Simulation summary

TM predicts that rhombohedral CHfSiSn in R3m has a volume of 18.3 Å³ per atom.
DFT-PBEsol gives orthorhombic Rh₃V₂ in Immm (P = 16 GPa) a volume of 12.6 Å³ per atom.
HSEsol predicts that cubic Cu₄MgSn in F4̄3m has a volume of 14.1 Å³ per atom.
DFT-r2SCAN gives trigonal La₃O₆Y in P3m1 a volume of 15.7 Å³ per atom.